* AlBiS2 (space group P2/c): PET-OMat-S (machine-learned potential) lowest optical-branch frequency at the BZ center (negative for an imaginary mode) 29.30 cm-1
* ZrPt<sub>2</sub>S<sub>2</sub>Te<sub>4</sub> (space group P3m1), neutral zirconium-on-platinum antisite defect (next to 6 Te), periodic cell with 36 atoms: r2SCAN+rVV10 near-Fermi-level density of states (DOS, window half-width ≈ 0.4 eV) 0.321 states/eV per atom
* Sr<sub>2</sub>CaSnTe<sub>4</sub> (space group P2/m), neutral vacancy on the strontium sublattice (site 1 of 2), periodic cell with 32 atoms: r2SCAN total magnetization of the cell 0.010 μ_B, highest spin magnetic moment among all atomic sites 0.045 μ_B
* Fe<sub>2</sub>Co<sub>5</sub>Ni<sub>2</sub>Si (space group P4/mmm): PET-OMat-S (machine-learned potential) formation energy -0.09 eV/atom
* CsTiO<sub>6</sub>I (space group P312), neutral interstitial oxygen, 27-atom supercell, elemental reference states: PBEsol formation energy E<sub>f</sub> 0.66 eV
* SrYCr<sub>2</sub>O<sub>8</sub> (space group I-4m2): HSE12s highest spin magnetic moment among all atomic sites 0.851 μ_B
* Nb<sub>3</sub>W<sub>4</sub>Mo<sub>4</sub> (space group C2/m): HSE06 (remark: doubtful: it includes the strain energy of another functional's geometry) formation energy -0.07 eV/atom
* HfSnPtSe<sub>6</sub> (space group Cm), neutral hydrogen interstitial, periodic cell with 27 atoms: r2SCAN+D3(BJ) largest displacement of a host atom 0.319 Å
* La<sub>2</sub>CdZnAs<sub>2</sub>O<sub>2</sub> (space group P-4m2), selenium at the oxygen position (site 1 of 2), 1 of 16 replaced: r2SCAN+D4 theoretical largest E<sub>g</sub> near the Fermi energy 1.160 eV, theoretical energy separation between the highest filled and lowest empty states 1.160 eV
* Ti<sub>3</sub>CuAl<sub>2</sub> (space group P2/m): PBEsol (remark: without LO-TO splitting) top zone-centre optical mode 355 cm-1
* Ni<sub>3</sub>N (space group P6<sub>3</sub>22), phosphorus at the nitrogen position, with 25% phosphorus: AM05 near-Fermi-level density of states (DOS, window half-width ≈ 0.4 eV) 0.692 states/eV per atom
* Hg<sub>2</sub>OCl (space group P-1), nitrogen at the oxygen position, 1 of 8 replaced: r2SCAN theoretical largest E<sub>g</sub> near the Fermi energy 1.450 eV, theoretical energy separation between the highest filled and lowest empty states 1.450 eV